Compound & Space group & Method & Cell volume per atom [Å^3/atom] \\
\hline
monoclinic C$_{10}$H$_{4}$Br$_{2}$O$_{3}$ & P2$_{1}$/c, monoclinic & r2SCAN+rVV10 & 12.1 \\
rhombohedral Hf$_{2}$Ta$_{5}$Fe$_{6}$ & R-3m, rhombohedral & r2SCAN & 15.2 \\